## Sn5Ge7Si4 (space group P3m1), +1.5% shear strain between [1-100] and [11-20]
DFT (PBEsol) results
total energy per atom referenced to zero strain: 0.163 meV per atom
shear stress: 0.225 GPa

## hexagonal barium metatitanate (space group P63/mmc), (0001) plane strained biaxially by -1%
MACE-MPA-0 (machine-learned potential) results
total energy per atom referenced to zero strain: 2.559 meV per atom
half-trace of the in-plane stress tensor (compression negative): -3.070 GPa

## PbTiO3 (space group R3m), -2% uniaxial strain along [0001]
DFT (PBE) results
total energy per atom referenced to zero strain: 2.654 meV per atom
longitudinal stress in uniaxial tension (+) or compression (−): -3.210 GPa

## Si2C3 (space group I-4m2), +3.6% [110]/[001] shear strain
GFN1-xTB (tight binding) results
total energy per atom referenced to zero strain: 8.018 meV per atom
shear stress: 7.112 GPa

## ordered Sc0.8In0.2N (space group R-3m), +1% axial strain in the [11-20] direction
PET-OMAD-S (machine-learned potential) results
total energy per atom referenced to zero strain: 1.244 meV per atom
longitudinal stress in uniaxial tension (+) or compression (−): 3.463 GPa

## Ti3Fe5 (space group Im-3m), (001) plane strained biaxially by -2%
SevenNet-0 (machine-learned potential) results
total energy per atom referenced to zero strain: 6.952 meV per atom
half-trace of the in-plane stress tensor (compression negative): -4.260 GPa

## Ca3Cu2O4Cl2 (space group I4/mmm), +1.2% axial strain in the [001] direction
PET-OMat-S (machine-learned potential) results
total energy per atom referenced to zero strain: 0.131 meV per atom
longitudinal stress in uniaxial tension (+) or compression (−): 0.311 GPa

## 1T-hafnium(IV) sulfide, (0001) plane strained biaxially by -0.8%
PET-OMat-S+D3(BJ) (machine-learned potential) results
total energy per atom referenced to zero strain: 1.484 meV per atom
half-trace of the in-plane stress tensor (compression negative): -1.438 GPa

## Rb2AgInCl6 double perovskite, (001)-plane biaxial strain: -1.5%, cell clamped out of plane
PET-OMat-S+D3(BJ) (machine-learned potential) results
total energy per atom referenced to zero strain: 2.924 meV per atom
half-trace of the in-plane stress tensor (compression negative): -1.190 GPa

## SrZrO3 (space group Cmcm), -0.75% biaxial strain in the (001) plane
DFT (PBEsol) results
total energy per atom referenced to zero strain: 1.481 meV per atom
half-trace of the in-plane stress tensor (compression negative): -2.079 GPa

## GaAlP2 (space group R3m), -3.6% biaxial strain in the (0001) plane
CHGNet 0.3.0 (machine-learned potential) results
total energy per atom referenced to zero strain: 14.94 meV per atom
half-trace of the in-plane stress tensor (compression negative): -3.393 GPa

## RuW7 (space group Im-3m), -0.8% uniaxial strain along [111]
GFN1-xTB (tight binding) results
total energy per atom referenced to zero strain: 1.317 meV per atom
longitudinal stress in uniaxial tension (+) or compression (−): -3.338 GPa